Computed values

When the aqueous conversion of [Al(OH)3(H2O)2] (trigonal bipyramidal, singlet) to [Al(OH)3(H2O)] (tetrahedral, singlet) (H₂O(l) used to balance the equation) is calculated with ωB97M-V/SMD//B3LYP-D4 with no outer waters (remark: not checked against measurements), the standard Gibbs free energy change at 25 °C is -3.1 kJ/mol.
We ran LC-ωPBE-D3(BJ)/SMD//B3LYP-D4 with no outer waters on the aqueous conversion of C10H16N2O8 (singlet, protonated at amine N ×2 and carboxyl O ×2) to C10H16N2O8 (singlet, closed by a hydrogen bond from an acidic OH to another of its oxygens, protonated at amine N ×2 and carboxyl O ×2) (ligand, in any protonation state: ethylenediaminetetraacetate) (remark: not checked against measurements) and found that its standard Gibbs free energy change at 25 °C is -1.3 kJ/mol.
When the aqueous conversion of [PbCl(OH)(H2O)2] (seesaw, singlet) to [PbCl(OH)] (bent, singlet) (H₂O(l) used to balance the equation) is calculated with PBE0-D3(BJ)/SMD//B3LYP-D4 with no outer waters (remark: not checked against measurements), the standard Gibbs free energy change at 25 °C is -2.9 kJ/mol.
When the aqueous conversion of [Fe(OH)3(H2O)]⁻ (tetrahedral, quintet) to [Fe(OH)3]⁻ (trigonal planar, quintet) (H₂O(l) used to balance the equation) is calculated with ωB97M-V/SMD//B3LYP-D4 with 12 explicit outer waters and a learned potential's vibrations (remark: not checked against measurements; unsure by about 10 kJ/mol), the standard Gibbs free energy change at 25 °C is 18.0 kJ/mol.